LAK predicts that ordered HgSn0.5Ge0.5P2 [I-4] has a volume of 25 Å³/atom.
Stillinger-Weber (force field) predicts that ordered Cd0.25Zn0.25Hg0.5Se0.75Te0.25 [Cm] has a bulk modulus of 54 GPa.
LDA gives SnWO5 [Amm2] a lowest optical phonon at the zone centre (negative if imaginary) of -88.89 cm⁻¹.
PBEsol predicts that AgZnGaSe3 [Cm] has a formation energy of -0.5 eV/atom.